CoNi2 in Cmcm was studied in EAM (force field), where its arithmetic mean of the Voigt and Reuss shear moduli equals 77.66 GPa, its Hill-averaged Young's modulus equals 203.6 GPa, its Poisson's ratio (Voigt–Reuss–Hill average) equals 0.311, its longitudinal acoustic velocity (polycrystalline average) equals 5.644 km/s, its polycrystalline shear wave velocity equals 2.956 km/s and its ΘD (elastic) equals 442.9 K.